First-principles data

Rh3AgCu4 (space group Cm) by SOGGA (remark: doubtful: it includes the strain energy of another functional's geometry) -> formation energy per atom 0.15 eV/atom